Computed values

Within GLLB-SC, Sc₂S₂Se (space group #71) (+1.5% shear strain between [001] and [100]) is found to have an effective mass of electrons of 0.49 m₀.
Within rev-vdW-DF2, zirconium tin nitride (Zr₅SnN₈) (space group #216) is found to have an effective mass of electrons of 0.50 m₀.